Ag4PbMg13In2Te20(3 1 0) slab in I-4 by r2SCAN (remark: may be polar) -> surface energy 0.37 J/m2